[r2SCAN] CuFePt6 [No. 123]: min. optical phonon freq. at Γ (imag. as negative) = 78.55 cm-1
[PBEsol] CNNaO [No. 160], biaxial ε_∥ = -2.4%, (0001) plane: min. optical phonon freq. at Γ (imag. as negative) = 123.7 cm-1, ε_∞ (isotropic average) = 2.234, directionally averaged long-wavelength refractive index = 1.495, birefringence Δn (n_e − n_o) = 0.262; vs observed: unstrained CNNaO (F5_1 type, R3m): refractive index = 1.627 (at 589 nm, along c)
[PBEsol] Hg2Mg2SSe3 [No. 156]: min. optical phonon freq. at Γ (imag. as negative) = 18.72 cm-1
[WC] Cd2TiZn [No. 123]: min. optical phonon freq. at Γ (imag. as negative) = 97.93 cm-1
[PET-OMat-S (machine-learned potential)] Mn6S4SeTe [No. 8] (remark: not the ground state): min. optical phonon freq. at Γ (imag. as negative) = 32.52 cm-1
[EAM (force field)] AuCo3Ni4 [No. 8]: min. optical phonon freq. at Γ (imag. as negative) = 62.50 cm-1
[PBEsol] YPt2NiGa4 [R-3m]: min. optical phonon freq. at Γ (imag. as negative) = 51.84 cm-1
[MACE-MPA-0 (machine-learned potential)] AlCuRh2 [No. 10]: min. optical phonon freq. at Γ (imag. as negative) = 72.46 cm-1
[PBEsol] PbRh2S6 [P-31m]: min. optical phonon freq. at Γ (imag. as negative) = -37.84 cm-1
[r2SCAN] HgAsP [P3m1] (remark: doubtful: it relaxed to a cell whose proportions differ from the given one's by over 8%): min. optical phonon freq. at Γ (imag. as negative) = 12.91 cm-1
[rVV10] CH3F2NOS [P-1]: min. optical phonon freq. at Γ (imag. as negative) = 37.38 cm-1
[MACE-MPA-0 (machine-learned potential)] Au8SnZn2 [No. 12]: min. optical phonon freq. at Γ (imag. as negative) = 30.20 cm-1
[PET-OMAD-S (machine-learned potential)] AsGaInN [No. 25]: min. optical phonon freq. at Γ (imag. as negative) = 39.73 cm-1
[r2SCAN] PdScSn2 [No. 129]: min. optical phonon freq. at Γ (imag. as negative) = 40.32 cm-1
[PET-OMat-S (machine-learned potential)] Co3PtV2 [No. 5]: min. optical phonon freq. at Γ (imag. as negative) = 85.55 cm-1
[PET-OMat-S (machine-learned potential)] Hf2TaSi2 [P4/mbm]: min. optical phonon freq. at Γ (imag. as negative) = 89.57 cm-1
[PET-OMat-S (machine-learned potential)] SeSnTe2Zn2 [No. 156]: min. optical phonon freq. at Γ (imag. as negative) = 15.47 cm-1
[LDA] AgBr6RbSi [No. 149]: min. optical phonon freq. at Γ (imag. as negative) = -26.61 cm-1
[PBEsol] dilithium metasilicate [No. 36]: min. optical phonon freq. at Γ (imag. as negative) = 202.2 cm-1, ε_∞ (isotropic average) = 2.722, directionally averaged long-wavelength refractive index = 1.650; vs observed: refractive index = 1.609 (at 589 nm, greatest principal value)
[PBEsol] GeSiO4 [Cmmm]: min. optical phonon freq. at Γ (imag. as negative) = 181.5 cm-1, ε_∞ (isotropic average) = 3.886, directionally averaged long-wavelength refractive index = 1.971
[HSE06] P2Sc3Sn [No. 194]: min. optical phonon freq. at Γ (imag. as negative) = 56.15 cm-1
[PBEsol] La2Co3RuGe4 [P-4m2]: min. optical phonon freq. at Γ (imag. as negative) = 87.72 cm-1
[HISS] H2PbSr3 [No. 63]: min. optical phonon freq. at Γ (imag. as negative) = 33.95 cm-1
[Stillinger-Weber (force field)] Hg4S2SeTe [No. 121]: min. optical phonon freq. at Γ (imag. as negative) = 65.11 cm-1
[PET-OMat-S (machine-learned potential)] Fe5Al3 [Cmmm]: min. optical phonon freq. at Γ (imag. as negative) = 109.5 cm-1
[PET-OMat-S (machine-learned potential)] Fe3MnSi4 [R3]: min. optical phonon freq. at Γ (imag. as negative) = 199.3 cm-1
[EAM (force field)] FePtTa3 [No. 67]: min. optical phonon freq. at Γ (imag. as negative) = 23.35 cm-1
[PET-OMat-S (machine-learned potential)] AgGaNiTi [No. 216]: min. optical phonon freq. at Γ (imag. as negative) = 111.7 cm-1
[HSE06] Hg2PoTe [No. 123], +3% strain along [110], no Poisson relaxation: min. optical phonon freq. at Γ (imag. as negative) = 10.29 cm-1
[WC] HLaS [No. 187]: min. optical phonon freq. at Γ (imag. as negative) = 207.3 cm-1
[HSE12s] Ru3Ti5 [No. 229]: min. optical phonon freq. at Γ (imag. as negative) = 167.8 cm-1
[PET-MAD-S 1.6 (machine-learned potential)] TaW7 [No. 139]: min. optical phonon freq. at Γ (imag. as negative) = 119.1 cm-1